Calculations on interstitial H in the near-interface region of a pseudomorphic In₀.₅Ga₀.₅P/GaAs(001) heterostructure (interface 1, 7.1 Å into the GaAs, charge-dependent bonding: 1 As + 1 Ga (q = +1), 1 Ga (q = -1)) with HSE06 hybrid DFT (remark: one site in one model; a metastable level; this method missed its lab check) yield a thermodynamic charge-state transition energy (0/-1) from the valence band top of In₀.₅Ga₀.₅P of 0.73 eV and a distance below the In₀.₅Ga₀.₅P CBM of the Fermi level at which charge states 0 and -1 have equal formation energy of 1.03 eV.